{"formula": "Ge2InO7Sc", "sg": "C2, #5", "case": "neutral interstitial In, 33-atom supercell, referenced to the pure elements", "xc": "N12", "remark": "doubtful: it includes the strain energy of another functional's geometry", "formation energy [eV]": 3.96}
{"formula": "BaCuCrAs2", "sg": "I-4m2", "case": "neutral Cr-on-Cu antisite, 25-atom cell, from the pure elements", "xc": "r2SCAN+rVV10", "remark": "doubtful: it includes the strain energy of another functional's geometry", "formation energy [eV]": 0.07}
{"formula": "Pd5Zr3", "sg": "P4/mmm, #123", "case": "neutral Zr on the Pd site (site 2 of 3), 32-atom host supercell, Zr-rich regime", "xc": "r²SCAN", "formation energy [eV]": 1.17}
{"formula": "C3Ti2W2", "sg": "R3m, #160", "case": "neutral W on the Ti site (6-fold site), 28-atom supercell, referenced to the pure elements", "xc": "MS1", "remark": "doubtful: it includes the strain energy of another functional's geometry", "formation energy [eV]": 1.72}
{"formula": "ReSe4Zr", "sg": "P-1, #2", "case": "neutral Zr on the Re site, 36-atom supercell, referenced to the pure elements", "xc": "PET-OMat-S (machine-learned potential)", "remark": "doubtful: it includes the strain energy of another functional's geometry", "formation energy [eV]": -2.74}
{"formula": "Pd5Sn", "sg": "R32, #155", "case": "neutral H interstitial defect, 24-atom host supercell, Sn-rich regime", "xc": "PET-MAD-S 1.6 (machine-learned potential)", "formation energy [eV]": 0.01}
{"formula": "SnBiSe", "sg": "P3m1", "case": "neutral Bi vacancy (next to 3 Bi and 3 Se), 24-atom cell, from the pure elements", "xc": "HSE", "remark": "doubtful: it includes the strain energy of another functional's geometry", "formation energy [eV]": 1.27}
{"formula": "Tl2CO3", "sg": "C2/m", "case": "neutral O interstitial, 36-atom cell, from the pure elements", "xc": "optB86b-vdW", "remark": "doubtful: it includes the strain energy of another functional's geometry", "formation energy [eV]": 0.11}